Simulation summary

Q: What does vdW-DF2 give for Zr2TaSi6 [C222]?
A: The density of states within about 0.2 eV of the Fermi level is 0.318 states/eV per atom.

Task: estimate the r2SCAN-L result for CoCeGe3 [I4mm, tetragonal] (+1% uniaxial strain along [100], other dimensions held).
Answer: density of states within about 0.2 eV of the Fermi level 1.311 states/eV per atom

Task: estimate the r2SCAN+D3(BJ) result for 1T-TiS2 [P-3m1] (+3.6% shear strain between [1-100] and [11-20]).
Answer: density of states within about 0.2 eV of the Fermi level 0.075 states/eV per atom, energy relative to the unstrained cell 4.831 meV/atom and shear stress 2.231 GPa

Task: estimate the r²SCAN result for NbNi5 [P-62m].
Answer: density of states within about 0.2 eV of the Fermi level 0.815 states/eV per atom

Task: estimate the HSE result for TiIrRhSn [I-4m2] (remark: doubtful: the average over energy may be far from the value at the Fermi level itself, and can even change the other way).
Answer: density of states within about 0.2 eV of the Fermi level 0.083 states/eV per atom

Q: What does mBEEF give for AlNi2Ti [P4/mmm, tetragonal]?
A: The density of states within about 0.2 eV of the Fermi level is 0.745 states/eV per atom and the mean Fermi velocity is 3.830 10⁵ m/s.

Task: estimate the optB86b-vdW+SOC result for TiLi2 [P6/mmm].
Answer: density of states within about 0.2 eV of the Fermi level 0.899 states/eV per atom

Q: What does r2SCAN+rVV10 give for AlAgAu5 [P4/mmm, tetragonal] (remark: doubtful)?
A: The density of states within about 0.2 eV of the Fermi level is 0.297 states/eV per atom.

Q: What does AM05 give for IrCo3Sc2 [R-3m, rhombohedral]?
A: The density of states within about 0.2 eV of the Fermi level is 1.115 states/eV per atom.

Task: estimate the r²SCAN result for PdMo [Pmma, orthorhombic].
Answer: density of states within about 0.2 eV of the Fermi level 0.764 states/eV per atom, mean Fermi velocity 3.971 10⁵ m/s, Drude plasma energy (mean over directions) 5.421 eV and resistivity times mean free path, ρλ (mean over directions) 8.548 10⁻¹⁶ Ω m²

Task: estimate the r²SCAN result for Rh2LaSi2N [I4/mmm, tetragonal] (+4.5% biaxial strain in the (100) plane).
Answer: density of states within about 0.2 eV of the Fermi level 0.417 states/eV per atom, energy relative to the unstrained cell 52.53 meV/atom and mean in-plane stress, positive in tension 11.00 GPa

Q: What does r²SCAN give for CuSrGe3 [I4mm, tetragonal]?
A: The density of states within about 0.2 eV of the Fermi level is 0.211 states/eV per atom.